r²SCAN+rVV10 predicts that BaH2At in Fmmm has an in-plane conduction-band effective mass of 0.43 m_e, an electron effective mass for density of states calculations of 0.98 m_e, an effective density of states in the conduction band at room temperature of 2.4e+19 per cm³, a gap to the next-higher conduction band of 0.52 eV, a mh* of 0.80 m_e and an in-plane mh* of 2.7 m_e.
r²SCAN+U gives KCaPuBr6 (potassium calcium plutonium bromide) in P-31c a magnitude of the Pu spin magnetic moment with spin-orbit coupling of 4.65 μ_B and a net μ_spin (SOC) of 4.86 μB per formula unit.
DFT (r2SCAN) gives Ba3Sr3Ag2Zn in Amm2 a barium 5p occupation number per atom of 6.0, a Ba 5p-band center vs. EF (occupied states) of -14.35 eV, a silver 4d occupation number per atom of 9.9, an Ag 4d-band center vs. EF (occupied states) of -4.73 eV, a zinc 3d occupation number per atom of 10 and a Zn 3d-band center vs. EF (occupied states) of -7.08 eV.
DFT (r2SCAN) predicts that NiCu5 intermetallic in Amm2 has an unscreened plasma frequency of 6.38 eV, an RMS Fermi velocity of 6.34 ×10⁵ m/s, a bulk resistivity × electron mean free path of 8.13 ×10⁻¹⁶ Ω m², a plasma frequency along the direction where it is lowest of 6.31 eV, a largest principal plasma frequency of 6.46 eV and a best-axis ρλ of 7.40 ×10⁻¹⁶ Ω m².